DFT results

We ran r²SCAN on V<sub>Ge</sub><sup>×</sup> (site 5 of 9) in ordered Ge<sub>0.5625</sub>Si<sub>0.4375</sub> in Pm (calculated in a cell of 32 atoms) and found that its computed energy gap between occupied and unoccupied states is 0.000 eV.
When a neutral As vacancy in Ga4AsN3 in P-43m (32-atom cell) is calculated with r²SCAN, the computed energy gap between occupied and unoccupied states is 0.000 eV.
We ran PBE+D3(BJ) on Zn<sub>i</sub><sup>×</sup> in ordered Cd<sub>0.5</sub>Zn<sub>0.5</sub>O in P-4m2 (calculated in a cell of 32 atoms) and found that its computed energy gap between occupied and unoccupied states is 0.000 eV.
When Ta<sub>W</sub> (site 2 of 3) in ordered W<sub>0.75</sub>Mo<sub>0.25</sub>O<sub>3</sub> in P4mm (1 out of 6) is calculated with PBEsol, the computed energy gap between occupied and unoccupied states is 0.000 eV.
We ran PBEsol on O<sub>N</sub> (next to 3 Mg and 1 Sn) in MgSnN<sub>2</sub> in R3m (1 out of 14) and found that its computed energy gap between occupied and unoccupied states is 0.000 eV.
We ran HSE06 on Al<sub>Si</sub> (site 1 of 2) in Ge<sub>3</sub>SiC in R3m (1 out of 8) and found that its computed energy gap between occupied and unoccupied states is 0.000 eV.
We ran WC on Se substituting for Sb in Ga3PAsSb in P3m1 (1 in 4) and found that its computed energy gap between occupied and unoccupied states is 0.000 eV.
When a neutral As-on-Br antisite (site 1 of 2) in rhombohedral CrAsBr in No. 160 (24-atom cell) is calculated with PBEsol (remark: doubtful: the moment doesn't fit the electron count, so bands are partly filled on this k-mesh), the computed energy gap between occupied and unoccupied states is 0.000 eV.
When In<sub>Pb</sub> (5-fold site) in lanarkite (Pb<sub>2</sub>SO<sub>5</sub>) (12.5% In-doped) is calculated with HSE06@PBE, the computed energy gap between occupied and unoccupied states is 1.653 eV, the net magnetic moment of the simulation cell (spin only) is 1 Bohr magnetons and the max. atomic spin moment m<sub>s</sub> is 0.282 Bohr magnetons.
We ran PBEsol+D3(BJ) on As substituting for Ge (site 5 of 6) in Sn5SiGe6 in P3m1 (16.7% As) and found that its computed energy gap between occupied and unoccupied states is 0.000 eV.
When Ge substituting for Ga (site 2 of 4) in Ga4Al2As5N in Pm (1 in 8) is calculated with r²SCAN, the computed energy gap between occupied and unoccupied states is 0.000 eV.
We ran LDA on S substituting for P in Ga4PN3 in P-43m (1 in 4) and found that its computed energy gap between occupied and unoccupied states is 0.000 eV.